Simulation summary

Compound  Symmetry  Method  Remark  Result
Cu2MnO5  C2/m  r2SCAN+U  -  maximum spin moment within an atomic sphere 0.84 μB
C₂CoY  Cmcm  r2SCAN  -  reflectance at a wavelength of 450 nm 48 %; reflectance at a wavelength of 550 nm 50 %; reflectance at a wavelength of 633 nm 47 %; reflectance at a wavelength of 650 nm 46 %
AuB₂Mg₂Rh₅  P4/mbm  r2SCAN  -  Rh 4d electron count per atom (filled states) 8.4; occupied Rh 4d band center relative to the Fermi level -2.64 eV; Au 5d electron count per atom (filled states) 9.6; occupied Au 5d band center relative to the Fermi level -4.44 eV; B 2p electron count per atom (filled states) 2.4; occupied B 2p band center relative to the Fermi level -4.52 eV
AuSiSrZn₂  Imm2  r2SCAN  -  imaginary part of the dielectric constant due to interband transitions at 3 eV 11; imaginary part of the dielectric constant due to interband transitions at 5 eV 5.8
Ca₇Mn₅O₂₃SrTi₃  P1  r2SCAN+U  -  ΔEf -2.89 eV/atom
InSe₂Tl₃  C2/m  HSE06  -  bandgap calculated with spin–orbit coupling (SOC) 0.00 eV
Tl3TmY2S6  C2/m  r2SCAN+rVV10 shifted to the HSE06 gap  4f levels left out  calculated absorption edge offset above Eg 1.30 eV; direct absorption onset at α = 10 μm⁻¹ 3.69 eV; direct absorption coefficient at 589 nm 0.00 per μm; ideal solar cell efficiency for a 0.5 μm thick absorber with direct absorption only 1.3 %
orthorhombic BMn₂  -  r2SCAN  -  ⟨q_Bader⟩(Mn) 0.42 e; ⟨q_Bader⟩(B) -0.83 e
F₅Rb₂Sb  Cmcm  r2SCAN shifted to the HSE06 gap  -  direct absorption onset at α = 1 μm⁻¹ 6.24 eV; calculated absorption edge offset above Eg 0.12 eV; direct absorption onset at α = 10 μm⁻¹ 6.33 eV; direct absorption coefficient at 589 nm 0.00 per μm; ideal solar cell efficiency for a 0.5 μm thick absorber with direct absorption only 0.0 %
CeGd₂O₇Ta  Cmcm  HSE06  -  largest sphere-integrated Gd moment magnitude 6.84 μB; largest sphere-integrated Ce moment magnitude 0.94 μB
CdS2O6F2  P-3  r2SCAN+rVV10  -  in-plane electron effective mass m*ab 0.65 m₀; electron effective mass along c 0.77 m₀
In₂Sn₄Sr₃  C2/m  r2SCAN  -  average Bader volume per Sr atom 21.6 Å³; average Bader volume per In atom 29.5 Å³; average Bader volume per Sn atom 43.0 Å³
Sc2Pt2Zn3  C2/m  r2SCAN  -  Sc 3d electron count per atom (filled states) 2.0; occupied Sc 3d band center relative to the Fermi level -2.33 eV; Pt 5d electron count per atom (filled states) 9.2; occupied Pt 5d band center relative to the Fermi level -3.76 eV; Zn 3d electron count per atom (filled states) 10; occupied Zn 3d band center relative to the Fermi level -7.44 eV
EuC10  Im-3  r2SCAN  -  magnetic moment on the europium atom 6.86 μB
MoRh₆Sc  P4/mmm  r2SCAN  -  average volume per atom 14.4 Å³ per atom
NdSbSc  I4/mmm  r2SCAN+rVV10  -  absolute value of the nuclear quadrupole coupling constant of antimony 5.06 MHz; maximum antimony nuclear quadrupole resonance (NQR) frequency 1.52 MHz
Sc2Ir4GaAl  P4/mmm  r2SCAN  -  bulk modulus B 212 GPa
Fe₄NbW  F4̄3m  r2SCAN  -  real permittivity ε′ at 633 nm 3.7; Im(ε) at 633 nm 33
Mn₂SnV  Fm3̄m  r2SCAN  -  abs(m_spin) on Mn (SOC) 3.71 μB; abs(m_spin) on V (SOC) 2.18 μB; total spin moment (SOC included) 4.99 μB per formula unit
LaSc₂Zn  P4/mmm  r2SCAN  -  Zn 3d electron count per atom (filled states) 9.9; occupied Zn 3d band center relative to the Fermi level -7.16 eV
ordered Sn₀.₇₅Ge₀.₂₅Te  R3m  HSE06  -  calculated direct gap Eg^dir 0.33 eV; bandgap calculated with spin–orbit coupling (SOC) 0.18 eV; calculated spin-orbit-corrected direct band-gap energy 0.18 eV
ordered TiGe₀.₅Si₀.₅  Amm2  r2SCAN  -  absorption cross section per unit volume of a small sphere in water from 400 to 700 nm 16 μm²/μm³; absorption cross section per unit volume of a small sphere in water from 700 to 1350 nm 5.5 μm²/μm³
As₂S₃  Pnma  r2SCAN+rVV10  -  electron DOS effective mass 1.6 m₀; Nc at 300 K 5.2e+19 cm^-3; energy difference between the first and second conduction bands 0.00 eV; hole effective mass mh* 1.8 m₀; m*_DOS,h 5.9 m₀; effective DOS Nv (T = 300 K) 3.6e+20 cm^-3
C₁₃H₁₄FNO₇S  P2₁  r2SCAN+rVV10  -  ⟨q_Bader⟩(C) 0.22 e; ⟨q_Bader⟩(H) 0.35 e; ⟨q_Bader⟩(O) -1.31 e; ⟨q_Bader⟩(N) -1.20 e; ⟨q_Bader⟩(S) 3.36 e; ⟨q_Bader⟩(F) -0.69 e